Calculated properties

formula & space group & method & remark & result & lab value \\
\hline
KTaO3 & P4mm & DFT-PBEsol & - & arithmetic mean of the Voigt and Reuss shear moduli 127.2 GPa; Hill-averaged Young's modulus 315.2 GPa; C$_{11}$ 453.2 GPa; C$_{12}$ 77.39 GPa; C$_{13}$ 81.15 GPa; C$_{33}$ 427.4 GPa & KTaO3 (Pm-3m): shear modulus = 124 GPa, Young's modulus = 316 GPa \\
ordered Hf$_{0.5}$Zr$_{0.5}$Se$_2$ & P2/m & PET-MAD-S 1.6+D3(BJ) (machine-learned potential) & - & arithmetic mean of the Voigt and Reuss shear moduli 19.64 GPa; Hill-averaged Young's modulus 49.50 GPa; E$_{mix}$ (ref. ZrSe$_2$ and HfSe$_2$, both R$\bar{3}$m) -0.006 meV/atom; Hill-averaged Poisson ratio 0.261 & - \\
FeRu2Sn3 & Imma & PET-OMat-S (machine-learned potential) & - & arithmetic mean of the Voigt and Reuss shear moduli 62.93 GPa; Hill-averaged Young's modulus 161.6 GPa; frequency of the highest optical mode at Γ in the computed cell 237.5 cm^-1; E$_{mix}$ (ref. FeSn and RuSn, both P6/mmm) -58.23 meV/atom; Hill-averaged Poisson ratio 0.284; polycrystalline longitudinal sound velocity 4.902 km/s & - \\
Br1 H8 I1 N2 & P4mm & rev-vdW-DF2 & - & arithmetic mean of the Voigt and Reuss shear moduli 8.59 GPa; Hill-averaged Young's modulus 21.04 GPa; E$_{mix}$ (ref. H$_4$NI and H$_4$NBr, both P4/nmm) 3.962 meV/atom; Hill-averaged Poisson ratio 0.225 & - \\
CsKO & C2/m & DFT-PBEsol & - & arithmetic mean of the Voigt and Reuss shear moduli 3.46 GPa; Hill-averaged Young's modulus 8.57 GPa; Hill-averaged Poisson ratio 0.240; polycrystalline longitudinal sound velocity 1.733 km/s; polycrystalline transverse sound velocity 1.014 km/s & - \\
Ni1 Rh2 Ru7 & P3m1 & PET-OMat-S (machine-learned potential) & - & arithmetic mean of the Voigt and Reuss shear moduli 142.0 GPa; Hill-averaged Young's modulus 362.6 GPa; C$_{11}$ 485.1 GPa; C$_{12}$ 165.1 GPa; C$_{13}$ 156.7 GPa; C$_{33}$ 513.0 GPa & - \\
TaRhCu4 & F-43m & MACE-MPA-0 (machine-learned potential) & - & arithmetic mean of the Voigt and Reuss shear moduli 85.53 GPa; Hill-averaged Young's modulus 224.6 GPa; C$_{11}$ 321.1 GPa; C$_{12}$ 139.4 GPa; C$_{44}$ 82.14 GPa; frequency of the highest optical mode at Γ in the computed cell 332.3 cm^-1 & - \\
Cd2 Cs2 Pb1 Se4 & C2/m & PET-OMAD-S+D3(BJ) (machine-learned potential) & - & arithmetic mean of the Voigt and Reuss shear moduli 16.38 GPa; Hill-averaged Young's modulus 41.55 GPa; frequency of the highest optical mode at Γ in the computed cell 203.2 cm^-1; Hill-averaged Poisson ratio 0.269; polycrystalline longitudinal sound velocity 2.878 km/s; polycrystalline transverse sound velocity 1.619 km/s & - \\
Ga4NPAs2 & I-42m & DFT-PBEsol & - & arithmetic mean of the Voigt and Reuss shear moduli 52.76 GPa; Hill-averaged Young's modulus 132.5 GPa; C$_{11}$ 139.6 GPa; C$_{12}$ 65.75 GPa; C$_{13}$ 66.57 GPa; C$_{33}$ 137.3 GPa & - \\
In1 La3 Mn1 S7 & P6$_3$ & DFT-HSE06 & not the ground state & arithmetic mean of the Voigt and Reuss shear moduli 28.71 GPa; Hill-averaged Young's modulus 72.81 GPa; C$_{11}$ 97.42 GPa; C$_{12}$ 30.84 GPa; C$_{13}$ 37.94 GPa; C$_{33}$ 67.34 GPa & - \\
Cu1 H2 Rb1 & Fd$\bar{3}$m & MACE-MPA-0 (machine-learned potential) & - & arithmetic mean of the Voigt and Reuss shear moduli 20.71 GPa; Hill-averaged Young's modulus 52.46 GPa; frequency of the highest optical mode at Γ in the computed cell 1492 cm^-1; Hill-averaged Poisson ratio 0.267; polycrystalline longitudinal sound velocity 4.014 km/s; polycrystalline transverse sound velocity 2.264 km/s & - \\
Cd2Ir2AlSn3 & Cm & PET-MAD-S 1.6 (machine-learned potential) & - & arithmetic mean of the Voigt and Reuss shear moduli 43.04 GPa; Hill-averaged Young's modulus 113.1 GPa; frequency of the highest optical mode at Γ in the computed cell 263.0 cm^-1; E$_{mix}$ (ref. CdIrSn$_2$ and CdIrAl$_2$, both Cmcm) -2.035 meV/atom; Hill-averaged Poisson ratio 0.313; polycrystalline longitudinal sound velocity 3.898 km/s & - \\
Ga2 Pd1 Ru1 & Fm$\bar{3}$m & PET-OMat-S (machine-learned potential) & - & arithmetic mean of the Voigt and Reuss shear moduli 47.06 GPa; Hill-averaged Young's modulus 128.7 GPa; C$_{11}$ 197.5 GPa; C$_{12}$ 144.7 GPa; C$_{44}$ 69.21 GPa; Hill-averaged Poisson ratio 0.368 & - \\
ordered Sn$_{0.6}$Ge$_{0.4}$ & Imm2 & PET-OMAD-S (machine-learned potential) & - & arithmetic mean of the Voigt and Reuss shear moduli 21.08 GPa; Hill-averaged Young's modulus 54.92 GPa; frequency of the highest optical mode at Γ in the computed cell 243.4 cm^-1; Hill-averaged Poisson ratio 0.303; Vickers hardness (empirical model) 3.183 GPa; polycrystalline longitudinal sound velocity 3.638 km/s & - \\
Zr4PdAu & P4/mmm & PET-OMat-S (machine-learned potential) & - & arithmetic mean of the Voigt and Reuss shear moduli 39.97 GPa; Hill-averaged Young's modulus 107.4 GPa; C$_{11}$ 173.9 GPa; C$_{12}$ 77.38 GPa; C$_{13}$ 102.0 GPa; C$_{33}$ 125.6 GPa & - \\
Hf1 S3 Se3 Sn2 & R3 & rVV10 & - & arithmetic mean of the Voigt and Reuss shear moduli 15.75 GPa; Hill-averaged Young's modulus 40.89 GPa; C$_{11}$ 94.23 GPa; C$_{12}$ 35.30 GPa; C$_{13}$ 15.94 GPa & - \\
Ba2IrGaN & P4/mmm & PET-OMat-S (machine-learned potential) & - & arithmetic mean of the Voigt and Reuss shear moduli 22.77 GPa; Hill-averaged Young's modulus 60.38 GPa; C$_{11}$ 84.81 GPa; C$_{12}$ 18.39 GPa; C$_{13}$ 25.36 GPa; C$_{33}$ 289.2 GPa & - \\
Ni2CuSn4 & R-3m & PET-OMat-S (machine-learned potential) & - & arithmetic mean of the Voigt and Reuss shear moduli 38.17 GPa; Hill-averaged Young's modulus 99.80 GPa; C$_{11}$ 130.4 GPa; C$_{12}$ 66.34 GPa; C$_{13}$ 59.41 GPa; C$_{33}$ 145.9 GPa & - \\
Na1 Rh1 S2 & P$\bar{3}$m1 & DFT-HSE06 & - & arithmetic mean of the Voigt and Reuss shear moduli 40.98 GPa; Hill-averaged Young's modulus 104.2 GPa; C$_{11}$ 165.8 GPa; C$_{12}$ 56.30 GPa; C$_{13}$ 39.63 GPa; C$_{33}$ 104.0 GPa & - \\
HfTiCu & P4/nmm & PET-MAD-S 1.6 (machine-learned potential) & - & arithmetic mean of the Voigt and Reuss shear moduli 57.20 GPa; Hill-averaged Young's modulus 146.9 GPa; C$_{11}$ 176.3 GPa; C$_{12}$ 70.45 GPa; C$_{13}$ 91.57 GPa; C$_{33}$ 160.4 GPa & - \\
Cd3 Hg2 Mg2 S8 Zn1 & Pm & MACE-MPA-0 (machine-learned potential) & - & arithmetic mean of the Voigt and Reuss shear moduli 16.18 GPa; Hill-averaged Young's modulus 44.00 GPa; frequency of the highest optical mode at Γ in the computed cell 327.7 cm^-1; E$_{mix}$ (ref. MgHgZn$_2$S$_4$ and MgHgCd$_2$S$_4$, both R3m) 1.543 meV/atom; Hill-averaged Poisson ratio 0.359; polycrystalline longitudinal sound velocity 3.993 km/s & - \\
Rb2NaLiTe2 & P-4m2 & DFT-PBEsol & - & arithmetic mean of the Voigt and Reuss shear moduli 9.57 GPa; Hill-averaged Young's modulus 24.49 GPa; C$_{11}$ 33.38 GPa; C$_{12}$ 9.08 GPa; C$_{13}$ 13.74 GPa; C$_{33}$ 26.81 GPa & - \\
Ge1 Ni2 Pd1 Pt1 Si3 & Pm & MACE-MPA-0 (machine-learned potential) & - & arithmetic mean of the Voigt and Reuss shear moduli 67.06 GPa; Hill-averaged Young's modulus 176.1 GPa; frequency of the highest optical mode at Γ in the computed cell 373.1 cm^-1; E$_{mix}$ (ref. PtPdNi$_2$Ge$_4$ and PtPdNi$_2$Si$_4$, both Pm) -2.518 meV/atom; Hill-averaged Poisson ratio 0.313; polycrystalline longitudinal sound velocity 5.352 km/s & - \\
Cl1 Sb1 Te2 Zn1 & C2/m & PET-MAD-S 1.6 (machine-learned potential) & - & arithmetic mean of the Voigt and Reuss shear moduli 9.83 GPa; Hill-averaged Young's modulus 25.94 GPa; frequency of the highest optical mode at Γ in the computed cell 213.8 cm^-1; Hill-averaged Poisson ratio 0.320; polycrystalline longitudinal sound velocity 2.617 km/s; polycrystalline transverse sound velocity 1.347 km/s & - \\